Simulation summary

Q: What does r²SCAN give for Ru substituting for W at the coincidence interface of tetragonal WSi2(110) with N-terminated TiN(111) (substituting on the most compressed W site, one solute atom per 0.71 nm², matched at 4:9 surface cells, rotated by 0.2°, TiN strained by 1.2% and 0.4%) (remark: not checked against measurements; an idealized interface, with no sites tried inside the TiN)?
A: The segregation energy relative to a substitutional site in bulk WSi2 (negative = favorable segregation) is -0.69 eV.

Q: What does r²SCAN give for Ru replacing Si at the (112)[1-10] STGB in C11b WSi2 (Γ = 1/0.82 atoms/nm²) (remark: not checked against measurements; the solute relaxes over 1 Å off that site)?
A: The solute binding energy at the most stable site relative to a substitutional site in bulk WSi2, negative if bound is -2.40 eV.

Q: What does r²SCAN give for substitutional Ti on Si sites at the WSi2(110)/TaN(0001) interface (tetragonal WSi2, Ta-terminated WC-type TaN) (1 solute per 0.71 nm², 4:9 surface unit cell match, twist angle 0.2°, TaN strain 3.1% and 2.3%) (remark: not checked against measurements; an idealized interface, with no sites tried inside the TaN)?
A: The solute binding energy at the most stable site relative to a substitutional site in bulk WSi2, negative if bound is -1.24 eV.